DFT results

compound  space group  case  functional  result
Zn₃Hg₃S₄Se₂  P3m1  -  GGA-PBEsol  theoretical band gap 0.22 eV
NiCr  P4/mmm  -  r²SCAN  lowest ω_opt(Γ) (< 0 if imaginary) 201.0 cm⁻¹
AlW₃Nb₂  R3̄m  -  HSE12s  average volume per atom 16.7 Å^3/atom
PbBaSe₂  P4/mmm  -  LDA  E_form -1.26 eV/atom
hexagonal La2O3  P-3m1  +2.4% shear strain between [0001] and [11-20]  r²SCAN  average nearest-neighbor distance ⟨d_NN⟩ 2.427 angstrom; minimum first-shell distance around La 2.363 angstrom; d_max from La to its first coordination shell 2.763 angstrom
Ga₃ZnTi₃Ge₂  P6̄2m  -  AM05  average volume per atom 15.3 Å^3/atom
N  C2/c  +2% uniaxial strain along [001]  PET-OMAD-S+D3(BJ) (machine-learned potential)  average volume per atom 23.7 Å^3/atom
InZrLu₂O  P4/mmm  -  mBEEF  E_form -1.34 eV/atom
Co₂SrP₂  P3₂21  -  HSE06  theoretical smallest valence-to-conduction band gap at the same k-point 0.887 eV
Mn₂GeSe₄  I4̄2m  -  GGA-PBEsol  E_form -0.28 eV/atom
HgLi₂SiSe₃Te  Cm  -  GGA-PBEsol  average electron effective mass 0.15 m_e
ZrHf2SSe5  P3m1  -  rVV10  average electron effective mass 0.60 m_e